Computed values

Q: What does HSE06 give for a Si vacancy near the interface of SiO2 on 4H-SiC(11-20) (at a depth of 5.3 Å in the 4H-SiC from interface 2, site bound to 4 C) (remark: one site in one model; shallow levels aren't counted; the defect moves or rebonds away from this site)?
A: The stable charge with the Fermi level at the VBM of 4H-SiC is 2 e and the stable charge with the Fermi level at the CBM of 4H-SiC is -3 e.

Q: What does r2SCAN give for a near-interface hydrogen interstitial in Al2O3/4H-SiC(0001) (5.2 Å into the 4H-SiC from interface 1, the Si face, (0001), of 4H-SiC against Al2O3, bonded to 1 C + 1 Si at charge +1, bonded to 4 Si at charge -1) (remark: one site in one model; shallow levels aren't counted)?
A: The stable charge with the Fermi level at the VBM of 4H-SiC is 1 e and the stable charge with the Fermi level at the CBM of 4H-SiC is -1 e.